We ran DFT-r2SCAN on a neutral oxygen vacancy in rutile-type iridium oxide (24-site supercell, μ_Ir at the Ir-rich limit) and found that its formation energy is 2.28 eV.

When Cu2Bi2HfO4SeS (Cmcm) is calculated with DFT-HSE06 (remark: doubtful: it includes the strain energy of another functional's geometry), the E$_{mix}$ (ref. Cu$_2$Bi$_2$HfO$_4$Se$_2$ and Cu$_2$Bi$_2$HfO$_4$S$_2$, both I4/mmm) is 2.759 meV/atom.

We ran DFT-HSE06 on the (110) surface of RuPt3 (P4/mmm) (7.7 Å film) (remark: doubtful: it includes the strain energy of another functional's geometry) and found that its surface energy σ is 2.41 J/m2.

We ran HSE12s on the (001) surface plane of La$_4$YSe$_5$ (No. 87) (thickness t = 6.0 Å) and found that its E$_{vac}$ − E$_F$ is 2.69 eV.

We ran DFT-HSE06 on a silver substitutional on palladium in Pt$_9$Pd$_2$Sb (No. 123) (1 of 8 replaced) and found that its density of states within about 0.4 eV of the Fermi energy is 0.799 states/eV per atom.

When Lu substituting for Sr in Sr2VNbO6 (C2/m) (1 in 6) is calculated with DFT-r2SCAN, the density of states within about 0.4 eV of the Fermi energy is 0.182 states/eV per atom, the spin polarization around the Fermi energy is 94.65 %, the total magnetic moment per cell is 7 μB and the highest spin magnetic moment among all atomic sites is 1.864 μB.

We ran DFT-r2SCAN on YIr$_3$B$_2$ (No. 191) and found that its bulk modulus B$_0$ is 263 GPa.

We ran DFT-r2SCAN on the (100) surface plane of MgBeZn$_2$O$_4$ (No. 121) (thickness t = 11.0 Å) and found that its electron affinity χ is 5.19 eV.